{"formula": "Mg2SiO4", "sg": "Fddd, no. 70", "case": "(010) surface plane, 7.0 Å film", "xc": "GGA-PBEsol", "surface formation energy [J m⁻²]": 1.0}
{"formula": "ErSeO3Cl", "sg": "Pnma, no. 62", "case": "(010) surface plane, 3.5 Å film", "xc": "GGA-PBEsol", "surface formation energy [J m⁻²]": 0.4}
{"formula": "MgCdSSe", "sg": "Pm", "case": "(010) surface, 10.4 Å film", "xc": "mBEEF", "remark": "doubtful: it includes the strain energy of another functional's geometry", "surface formation energy [J m⁻²]": 0.5}
{"formula": "CrCoP", "sg": "Pnma, no. 62", "case": "(001) surface plane, 6.6 Å film", "xc": "r²SCAN", "remark": "doubtful", "surface formation energy [J m⁻²]": 2.0}
{"formula": "Au3Ag2", "sg": "P4/m, no. 83", "case": "(110) surface plane, 18.0 Å film", "xc": "r2SCAN+D3(BJ)+SOC", "remark": "doubtful: it includes the strain energy of another functional's geometry", "surface formation energy [J m⁻²]": 1.6}
{"formula": "K3H2F", "sg": "Immm, no. 71", "case": "(100) surface plane, 7.7 Å film", "xc": "HSE", "surface formation energy [J m⁻²]": 0.3}
{"formula": "MnB", "sg": "Cmcm", "case": "(001) surface, 8.8 Å film", "xc": "DFT-LDA", "remark": "doubtful: it includes the strain energy of another functional's geometry", "surface formation energy [J m⁻²]": 3.8}
{"formula": "PtNi3Al6", "sg": "P3m1, no. 156", "case": "(11-20) surface plane, 6.1 Å film", "xc": "GGA-PBEsol", "surface formation energy [J m⁻²]": 1.8}